DFT results

Task: estimate the MS-B86bl result for Ir2Pt(1 0 0) (I4/mmm) (thickness t = 6.8 Å).
Answer: electron work function 4.9 eV

Q: What does r²SCAN give for GeS2Sc3(11-20) (P-3m1) (thickness t = 3.7 Å)?
A: The γ_surf is 1.2 J/m2.

Q: What does HSE06+D3 give for a 2D sheet of ReSeTe (P-1) (number of layers: 2)?
A: The calculated minimum direct band gap is 1.780 eV.

Task: estimate the r²SCAN result for Mg2SiSnSr (I4mm).
Answer: formation energy per atom -0.4 eV/atom

Q: What does r²SCAN give for Sr4CaBi2O2 (P4/mmm)?
A: The density is 5.502 g cm⁻³, the average distance from each atom to its closest neighbor is 2.668 Å, the lattice constant a is 5.073 Å, the lattice parameter c is 9.859 Å, the mean bond length at the Sr site for 2-fold coordination is 2.575 Å and the mean bond length at the Ca site for 2-fold coordination is 2.248 Å.

Q: What does vdW-DF2 give for ReSi17Ta9 (C2)?
A: The electronic DOS in a window of about ±0.4 eV centered on the Fermi energy is 0.362 states/eV per atom.

Task: estimate the r²SCAN+rVV10 result for a 2D sheet of BiInSb2Te6 (Pm) (number of layers: 2) (remark: doubtful).
Answer: CBM depth below vacuum 4.8 eV

Q: What does r²SCAN give for RhSSb(0 0 1) (P213) (thickness t = 6.0 Å)?
A: The VBM depth below vacuum is 5.0 eV.

Task: estimate the PBEsol+DMFT result for Al3Nb2Zn(10-10) (P63/mmc) (thickness t = 4.4 Å).
Answer: largest lasting magnetic moment of any d shell in the paramagnetic regime 0.253 μ_B, largest instantaneous d-shell magnetic moment 1.790 μ_B and mass enhancement m*/m 1.136

Task: estimate the r²SCAN+D3(BJ)-ATM result for the (010) surface of GaNbO4 (P2/c) (16.7 Å film).
Answer: CBM depth below vacuum 4.4 eV

Q: What does HSE give for the neutral zinc self-interstitial in Ba3Si4Zn4 (Immm) (33-atom supercell, elemental reference states) (remark: doubtful: it includes the strain energy of another functional's geometry)?
A: The ΔE_f is 1.3 eV.

Task: estimate the r²SCAN result for AlAs2Ga4InN4 (P1).
Answer: volume 15 Å³ per atom

Q: What does r²SCAN give for GeSi2Sn3(0 1 0) (Cm) (H-terminated 6.4 Å slab)?
A: The CBM depth below vacuum is 3.3 eV.

Q: What does r²SCAN give for a neutral vacancy on the indium sublattice (site 2 of 2) in GaIn3N6Sc2 (C2/m) (36-atom supercell, elemental reference states)?
A: The ΔE_f is 4.3 eV.

Task: estimate the HLE17 result for Cr substituting for Mo (site 4 of 5) in TiNbMo5 (Fmm2) (20% Cr).
Answer: electronic DOS in a window of about ±0.4 eV centered on the Fermi energy 1.014 states/eV per atom

Task: estimate the GGA-PBEsol result for a neutral vacancy on the iodine sublattice (next to 3 In, 1 Rb and 2 Tl) in I4In2RbTl (P2/m) (supercell of 32 atoms) (remark: doubtful: the moment doesn't fit the electron count, so bands are partly filled on this k-mesh).
Answer: total spin moment per cell 0.676 μ_B and largest single-site spin moment (m_max) 0.100 μ_B